First-principles data

1. Fe5O7 (space group C2/m, #12): r²SCAN ΔHf -1.53 eV per atom
2. SbSe2 (space group C2/m, #12), (001) surface plane, Se-terminated, with Sb beneath, from the bulk band edges: r2SCAN+rVV10 E_vac − E_VBM 4.94 eV
3. Bi2O7Si2 (space group C2/m, #12), interstitial hydrogen atom: DD-RSH-CAM (+1/−1) level relative to the valence band maximum 3.48 eV, (+1/−1) level's depth below the conduction band minimum 1.04 eV
4. AgPS (space group Pnma, #62), sulfur-site nitrogen: HSE (0/−1) level relative to the valence band maximum 0.05 eV, (0/−1) level's depth below the conduction band minimum 0.84 eV
5. Li4N6Si2Sr3 (space group C2/m, #12), (110) surface plane, terminated by a half-occupied layer of Sr, with N beneath: r²SCAN surface energy per unit area 1.15 J m⁻²
6. bulk Janus 3R-MoSSe, interstitial hydrogen atom: r2SCAN+rVV10 with HSE06 band edges N_unpaired (q = +1) 0.00, N_unpaired (q = 0) 1, N_unpaired (q = -1) 0.00
7. W0.75Pt0.25Se2 (space group P63/mmc, #194), chemically disordered alloy: r2SCAN+rVV10 (remark: The cell didn't keep the structure that is given, since its atoms lie 0.35 Å (rms) from their sites, so its values are those of a distorted form) ΔHf -0.42 eV per atom
8. AlO4W (space group Cmmm, #65), (010) surface plane, O-terminated, with AlWO2 beneath: r2SCAN+U outward relaxation of surface O atoms relative to the slab center -0.05 Å
9. CaO5Te2 (space group P21/c, #14), native tellurium interstitial: HSE (+4/+2) level relative to the valence band maximum 1.40 eV, (+4/+2) level's depth below the conduction band minimum 3.32 eV, (+2/0) level relative to the valence band maximum 2.22 eV, (+2/0) level's depth below the conduction band minimum 2.49 eV, (0/−1) level relative to the valence band maximum 2.71 eV, (0/−1) level's depth below the conduction band minimum 2.01 eV
10. MgNiO3 (space group Pnma), (010) surface, ending in MgO over O, from the bulk band edges: HSE E_vac − E_VBM 6.34 eV
11. CuInS4Si (space group I-4, #82), interstitial hydrogen atom: HSE (+1/−1) level relative to the valence band maximum 1.97 eV, (+1/−1) level's depth below the conduction band minimum 0.75 eV
12. Si3V5 (space group I4/mcm, #140), (101) surface plane, V-terminated, with Si beneath: r²SCAN half the trace of the surface stress tensor (tensile positive) 0.6 N/m
13. Yb4Mg3H14 (space group P-62m), (20-21) surface, ending in 3 H (out of 5 H) over H: r²SCAN work function 2.73 eV
14. Ba2ReO5 (space group Pnma), (100) surface, ending in BaO2 (out of BaReO2) over O, Re (out of BaReO2) and BaO: r²SCAN surface energy per unit area 0.63 J m⁻²
15. ordered In0.125Al0.875N (space group Cm, #8), (021) surface plane, InAl3N4-terminated, with N beneath, from the bulk band edges: HSE CBM depth below vacuum 1.57 eV
16. bixbyite In2O3, indium-site magnesium paired with an indium vacancy: HSE (remark: the host may rearrange around v_In(+1)) E_bind for (Mg(In)-V(In))^{×} from Mg(In)′ + V(In)^{•} (isolated defects minus complex) 1.15 eV
17. m-O2Zr, oxygen-site carbon paired with zirconium-site magnesium: PBE0 (remark: the host may rearrange around C_O–Mg_Zr(+6); C_O–Mg_Zr(+6) may not be converged; C_O(+6) may not be converged) E_bind for (C(O)-Mg(Zr))^{••••••} from C(O)^{••••••} + Mg(Zr)^{×} (isolated defects minus complex) 1.65 eV
18. Hf0.25Sc0.75B2 (space group P6/mmm), random alloy: r²SCAN ΔHf -0.95 eV per atom
19. AsRuTa (space group F-43m, #216), tantalum vacancy: r2SCAN with HSE06 band edges E_ZPL (hole capture, initial charge 0) 0.87 eV, E_rel (h⁺ capture at q = 0) 0.18 eV, avg. phonon energy (h⁺ capture at q = 0) 23 meV, lower bound on the Huang–Rhys factor S for hole capture in charge state 0 7.8, classical barrier for nonradiative hole capture in charge state 0 0.66 eV, luminescence peak if a centre of charge 0 captures a hole radiatively 0.69 eV
20. beta1-Ni3Si, dilute solid solution of tellurium: r²SCAN (remark: it replaces Si) enthalpy of dissolution per solute atom at saturation 1.29 eV, volume change 9.4 Å³ per solute atom
21. valentinite (O3Sb2), pair of O_Sb and Sb_O antisite defects, charge: 0: r²SCAN (remark: ends as another defect, in which an exchanged atom lies far from the site that it was given) antisite pair formation energy (nearby sites) 2.59 eV
22. ScInS2 (space group R-3m), Zr on Sc's site: DD-RSH-CAM (+1/0) level relative to the valence band maximum 0.88 eV, (+1/0) level's depth below the conduction band minimum 0.00 eV
23. CuFeLaMgO6 (space group Pc, #7): r²SCAN magnetic moment 0.00 μB per atom
24. BaSc2Bi2S (space group P4/mmm), (101) surface, ending in half a plane of ScS over Bi: r2SCAN+rVV10 half the trace of the surface stress tensor (tensile positive) 1.3 N/m
25. AgBSe2 (space group I-42d, #122), selenium-site arsenic: r2SCAN with HSE06 band edges zero-phonon line for electron capture in charge state 0 1.67 eV, structural relaxation energy after a defect of charge 0 captures an electron 0.13 eV, mean energy of the phonons coupled to electron capture by a center of charge 0 43 meV, classical nonradiative multiphonon (NMP) barrier for electron capture in charge state 0 4.62 eV, Eem (radiative e⁻ capture, initial charge 0) 1.54 eV, emission FWHM at 300 K for electron capture in charge state 0 0.21 eV
26. Al2Si2O7 (space group C2/c), B on Si's site: r2SCAN with HSE06 band edges (remark: further charges may be stable) (0/−1) level relative to the valence band maximum 1.89 eV, (0/−1) level's depth below the conduction band minimum 5.29 eV
27. Ag2CuPSe4 (space group I-4), Se vacancy, in the growth that favours it most: r2SCAN with HSE06 band edges (remark: further charges may be stable) E_form at the VBM (q = +2) 1.34 eV, E_form at the VBM (q = 0) 1.21 eV
28. Ag3SbSe4 (space group Pmn21, #31), antisite antimony on the selenium sublattice, site 4b at 0.25 0.62 0.5, in the growth that favours it most: r2SCAN+rVV10 with HSE06 band edges E_form at the VBM (q = +1) 1.22 eV, E_form at the VBM (q = -1) 1.95 eV
29. CaNiGe2 (space group Cmcm), neutral Ni vacancy, Ni-rich: r²SCAN energy of formation with atoms fixed at their unrelaxed positions 1.29 eV, net magnetic moment change Δμ 0.0 μ_B
30. BeCdSe2 (space group Pna21, #33), cadmium-site lithium, in the growth that favours it most: r2SCAN with HSE06 band edges (remark: further charges may be stable) E_form at the VBM (q = 0) 0.90 eV, E_form at the VBM (q = -1) 1.19 eV
31. half-Heusler RhSbZr, antimony-site oxygen: HSE (remark: further charges may be stable) (0/−1) level relative to the valence band maximum 0.69 eV, (0/−1) level's depth below the conduction band minimum 0.84 eV, (−1/−2) level relative to the valence band maximum 0.95 eV, (−1/−2) level's depth below the conduction band minimum 0.59 eV, (−2/−3) level relative to the valence band maximum 1.22 eV, (−2/−3) level's depth below the conduction band minimum 0.32 eV
32. TeZn, zinc divacancy: HSE (remark: v_Zn–v_Zn can rearrange into a lower defect) E_bind for (V(Zn)-V(Zn))′′ from V(Zn)′ + V(Zn)′ (isolated defects minus complex) 0.50 eV, E_bind for (V(Zn)-V(Zn))′′′ from V(Zn)′′ + V(Zn)′ (isolated defects minus complex) -0.18 eV, E_bind for (V(Zn)-V(Zn))′′′′ from V(Zn)′′ + V(Zn)′′ (isolated defects minus complex) -1.45 eV